SnTiZrPb3O9 (space group Pm) | LAK (remark: doubtful: it includes the strain energy of another functional's geometry) | energy of mixing from Pb3ZrTi2O9 and Pb3ZrSn2O9 in the Pm structure 0.568 meV/atom